Sc-doped polar orthorhombic ZrO2 (Pca2₁) with Sc on 6.25% of cation sites and charge-compensating vacancies on 1.56% of O sites, (001) film, +2% biaxial strain, Zr30Sc2O63 SQS cell, homogeneous polarization switching via Pbcm with O crossing the cation planes; r2SCAN (remark: not checked against measurements); switching barrier 155.8 meV per formula unit; energy of the reversed state relative to the start, with the dopants left in place 1.9 meV per formula unit; spontaneous polarization (half the charge switched along c) 71.5 μC/cm²
polar orthorhombic (Pca21) HfO2 with Y on 3.12% of the cation sites and Nb on 3.12% of the cation sites, stress-free, one quasi-random Hf30YNbO64 cell, lowest unconstrained path found for polarization reversal in 32 formula units; PBEsol (remark: not checked against measurements); switching barrier 56.9 meV per formula unit
Mn-doped polar orthorhombic HfO2 (Pca2₁) with Mn on 3.12% of cation sites and charge-compensating vacancies on 1.56% of O sites, fully relaxed, one Hf31MnO63 SQS, uniform shift-across (SA) switching path through Pbcm, O passing through the cation planes; r2SCAN (remark: not checked against measurements); switching barrier 173.1 meV per formula unit; energy of the reversed state relative to the start, with the dopants left in place 0.0 meV per formula unit; spontaneous polarization (half the charge switched along c) 67.7 μC/cm²
wurtzite GaN doped with 25% B on the cation sites, zero stress, single Ga36B12N48 SQS, homogeneous polarization switching via the nonpolar h-BN-like phase; r²SCAN+rVV10 (remark: not checked against measurements); switching barrier 351.1 meV per formula unit; energy of the reversed state relative to the start, with the dopants left in place -0.7 meV per formula unit
polar orthorhombic (Pca21) Hf0.5Zr0.5O2 with La on 12.5% of the cation sites, Ti on 6.25% of the cation sites and compensating vacancies on 3.12% of the O sites, stress-free, one quasi-random Hf13Zr13La4Ti2O62 cell, uniform polarization reversal with oxygen crossing the cation planes, through Pbcm; r2SCAN (remark: not checked against measurements; includes an atom's hop to another site); switching barrier 188.3 meV per formula unit; energy of the reversed state relative to the start, with the dopants left in place 17.2 meV per formula unit; spontaneous polarization (half the charge switched along c) 75.4 μC/cm²
polar orthorhombic (Pca21) ZrO2 with Gd on 12.5% of the cation sites and Ta on 12.5% of the cation sites, σ = 0, Zr24Gd4Ta4O64 SQS (one configuration), homogeneous P reversal through P4_2/nmc; LDA (remark: not checked against measurements); switching barrier 27.0 meV per formula unit; energy of the reversed state relative to the start, with the dopants left in place -2.1 meV per formula unit; spontaneous polarization (half the charge switched along c) 55.0 μC/cm²
polar Pca2₁ phase of HfO2 with 6.25 cat.% Si, (001) thin film, -1% epitaxial strain, one Hf30Si2O64 SQS supercell, lowest unconstrained path found for ferroelectric switching of 32 f.u.; PBEsol (remark: not checked against measurements; the path passes a structure below both polar states); switching barrier 15.8 meV per formula unit
polar Pca2₁ phase of HfO2 with 6.25 cat.% Ce, (001) film, -1% biaxial strain, Hf30Ce2O64 SQS cell, homogeneous polarization switching via Pbcm with O crossing the cation planes; PBEsol (remark: not checked against measurements); switching barrier 157.1 meV per formula unit; energy of the reversed state relative to the start, with the dopants left in place -0.2 meV per formula unit; spontaneous polarization (half the charge switched along c) 69.0 μC/cm²
wurtzite Ga0.75Sc0.25N doped with 4.17% In on the cation sites, zero stress, single Ga34Sc12In2N48 SQS, homogeneous polarization switching via the nonpolar h-BN-like phase; r²SCAN+rVV10 (remark: not checked against measurements); switching barrier 266.2 meV per formula unit; energy of the reversed state relative to the start, with the dopants left in place 3.9 meV per formula unit; spontaneous polarization (half the charge switched along c) 120.5 μC/cm²
Ni-doped polar orthorhombic ZrO2 (Pca2₁) with Ni on 6.25% of cation sites and charge-compensating vacancies on 3.12% of O sites, stress-free cell, one SQS of composition Zr30Ni2O62, uniform +P to -P reversal, polar ↔ spacer layers; r²SCAN+rVV10 (remark: not checked against measurements); switching barrier 27.9 meV per formula unit; energy of the reversed state relative to the start, with the dopants left in place 20.4 meV per formula unit; spontaneous polarization (half the charge switched along c) 42.8 μC/cm²
polar Pca2₁ phase of Hf0.5Zr0.5O2 with 6.25 cat.% Ti, (111) epitaxial film, biaxial strain of 0%, alloy modelled by one Hf15Zr15Ti2O64 SQS, spatially uniform switching where the spacer layers turn polar and the polar layers turn into spacers; HSE06 on r²SCAN+rVV10 geometries (remark: not checked against measurements; may be too low, as this method's own top may lie elsewhere; another path to the same state is lower); switching barrier 37.5 meV per formula unit
polar orthorhombic (Pca21) HfO2 with Al on 12.5% of the cation sites and Ta on 12.5% of the cation sites, σ = 0, Hf24Al4Ta4O64 SQS (one configuration), homogeneous P reversal through P4_2/nmc; r²SCAN+rVV10 (remark: not checked against measurements; the tetragonal structure is no minimum here, so the path may pass by others); switching barrier 36.3 meV per formula unit; energy of the reversed state relative to the start, with the dopants left in place -11.7 meV per formula unit; spontaneous polarization (half the charge switched along c) 34.3 μC/cm²
polar orthorhombic (Pca21) HfO2 with Nb on 3.12% of the cation sites and N on 1.56% of the anion sites, stress-free, one quasi-random Hf31NbO63N cell, uniform polarization reversal with the polar and spacer layers swapping roles; LDA (remark: not checked against measurements; another path to the same state is lower); switching barrier 130.7 meV per formula unit
polar orthorhombic (Pca21) HfO2 with In on 12.5% of the cation sites and Nb on 12.5% of the cation sites, stress-free, one quasi-random Hf24In4Nb4O64 cell, uniform polarization reversal with oxygen crossing the cation planes, through Pbcm; HSE06 on r²SCAN+rVV10 geometries (remark: not checked against measurements); switching barrier 172.7 meV per formula unit
Y-doped polar orthorhombic ZrO2 (Pca2₁) with Y on 6.25% of cation sites and charge-compensating vacancies on 1.56% of O sites, (001) epitaxial film, biaxial strain of +2%, alloy modelled by one Zr30Y2O63 SQS, spatially uniform switching where the spacer layers turn polar and the polar layers turn into spacers; HSE06 on r²SCAN+rVV10 geometries (remark: not checked against measurements; the path passes a structure below both polar states; the band's highest image may be no saddle; may be too low, as this method's own top may lie elsewhere); switching barrier 4.2 meV per formula unit
wurtzite Ga0.75Sc0.25N doped with 4.17% Gd on the cation sites, zero stress, single Ga34Sc12Gd2N48 SQS, homogeneous polarization switching via the nonpolar h-BN-like phase; LDA (remark: not checked against measurements); switching barrier 230.5 meV per formula unit; energy of the reversed state relative to the start, with the dopants left in place 4.7 meV per formula unit
Sm-doped polar orthorhombic ZrO2 (Pca2₁) with Sm on 6.25% of cation sites and charge-compensating vacancies on 1.56% of O sites, stress-free cell, one SQS of composition Zr30Sm2O63, uniform +P to -P reversal, polar ↔ spacer layers; PBEsol (remark: not checked against measurements); switching barrier 32.4 meV per formula unit; energy of the reversed state relative to the start, with the dopants left in place 19.1 meV per formula unit; spontaneous polarization (half the charge switched along c) 47.4 μC/cm²
Ca-doped polar orthorhombic Hf0.5Zr0.5O2 (Pca2₁) with Ca on 3.12% of cation sites and charge-compensating vacancies on 1.56% of O sites, (111) film, +2% biaxial strain, Zr16Hf15CaO63 SQS cell, homogeneous polarization switching via Pbcm with O crossing the cation planes; HSE06 on r²SCAN+rVV10 geometries (remark: not checked against measurements); switching barrier 181.2 meV per formula unit
wurtzite AlN with Cr on 8.33% of the cation sites, stress-free, one quasi-random Al44Cr4N48 cell, lowest unconstrained path found for polarization reversal in 48 formula units; r2SCAN (remark: not checked against measurements); switching barrier 87.9 meV per formula unit
Sb-doped polar orthorhombic Hf0.5Zr0.5O2 (Pca2₁) with Sb on 6.25% of cation sites and charge-compensating vacancies on 1.56% of O sites, σ = 0, Hf15Zr15Sb2O63 SQS (one configuration), homogeneous P reversal through P4_2/nmc; PBEsol (remark: not checked against measurements; the tetragonal structure is distorted); switching barrier 52.3 meV per formula unit; energy of the reversed state relative to the start, with the dopants left in place 34.5 meV per formula unit; spontaneous polarization (half the charge switched along c) 46.8 μC/cm²
6.25 cat% Al-doped polar orthorhombic HfO2 (Pca21) with charge-compensating vacancies on 1.56% of the oxygen sites and dopants sequentially filling neighboring cation layers perpendicular to the c axis, zero stress, Hf30Al2O63 supercell, lowest-energy unconstrained polarization switching path found for 32 formula units; HSE06 on r²SCAN+rVV10 geometries (remark: not checked against measurements); switching barrier 50.6 meV per formula unit
polar Pca2₁ phase of ZrO2 with 6.25 cat.% Si, (001) thin film, -3% epitaxial strain, one Zr30Si2O64 SQS supercell, lowest unconstrained path found for ferroelectric switching of 32 f.u.; PBEsol (remark: not checked against measurements; the path passes a structure below both polar states); switching barrier 15.5 meV per formula unit
polar orthorhombic (Pca21) ZrO2 with La on 6.25% of the cation sites, Ce on 3.12% of the cation sites and compensating vacancies on 1.56% of the O sites, stress-free, one quasi-random Zr29La2CeO63 cell, uniform polarization reversal with the polar and spacer layers swapping roles; LDA (remark: not checked against measurements); switching barrier 27.7 meV per formula unit; energy of the reversed state relative to the start, with the dopants left in place 19.0 meV per formula unit; spontaneous polarization (half the charge switched along c) 45.5 μC/cm²
polar orthorhombic (Pca21) ZrO2 with Lu on 6.25% of the cation sites and Nb on 6.25% of the cation sites, stress-free, one quasi-random Zr28Lu2Nb2O64 cell, lowest unconstrained path found for polarization reversal in 32 formula units; r2SCAN (remark: not checked against measurements; its saddle is one of uniform reversal); switching barrier 31.4 meV per formula unit